- In4Al3Sb4As3 [R3m]: LDA theoretical band gap 0.00 eV
- InGa3BP5 [R3m]: HSE06 theoretical band gap 0.89 eV
- K2GaBC2 [C2/m]: HSE06 theoretical band gap 0.00 eV
- SrMg2As2 [P-3m1]: LDA theoretical band gap 1.24 eV
- GaAl3N2P2 [P3m1], +4.5% biaxial strain in the (0001) plane: HSE12s theoretical band gap 0.45 eV
- ordered Cd0.75Zn0.25Se [P-4m2]: DD-RSH-CAM theoretical band gap 2.08 eV
- BeCd3S4 [I-42m]: HISS+SOC theoretical band gap 3.16 eV
- GaZn2Ge [R3m], on the lattice of GaAl2Ge: r²SCAN theoretical band gap 0.00 eV
- Mo2SSeTe2 [R3m], +2.4% biaxial strain in the (0001) plane, other dimensions held: LDA (remark: doubtful: the gap is so narrow that the bands may be crossed or inverted) theoretical band gap 0.03 eV
- LiCuSe [P-6m2]: HSE06 theoretical band gap 0.96 eV
- HfZrTiS6 [P3m1]: HISS theoretical band gap 1.52 eV
- V4Co4SiGe3 [P-43m], at 4 GPa: HSE06 theoretical band gap 1.58 eV